First-principles data

| Formula | Symmetry | Theory | Remark | Enthalpy of formation [eV atom⁻¹] |
|---|---|---|---|---|
| Li4 Mn1 Te4 | I-42m, no. 121 | AM05 | doubtful: it includes the strain energy of another functional's geometry | -0.51 |